Computed values

TiIrPd₂Si₄ [No. 6] (+2% biaxial strain in the (001) plane, other dimensions held) was studied in PBEsol, where its calculated band-gap energy equals 0.00 eV.